Relaxed structures from a DFT study of the gas-phase insertion GaF3 + GeH2 → Ga(GeH2F)F2

They can include metastable forms and fragments. Learned potentials proposed many of the starting structures.

A free molecule (3 F, 1 Ga, 1 Ge and 2 H atoms, singlet), relaxed in ωB97X-D3(BJ):
7
pbc="F F F"
Ga 1.073 0.797 -0.007
F 1.288 2.196 1.015
F 2.446 0.55 -1.069
F -1.923 -0.115 1.18
Ge -0.831 -0.686 -0.055
H -0.459 -2.125 0.318
H -1.593 -0.617 -1.383
